DFT results

HISS gives neutral Te on the Sn site in a sheet of Se6Sn2Te (27-atom cell) (remark: doubtful: the step to a band edge, which was taken from another method's bands, may not hold here) a calculated max. energy gap near EF of 1.330 eV and a calculated energy separation between the highest filled and lowest empty states of 1.330 eV. DFT-HSE06 predicts that the (010) surface of In4NP2As [Cm] (8.0 Å film) has a valence band maximum below the vacuum level of 5.62 eV.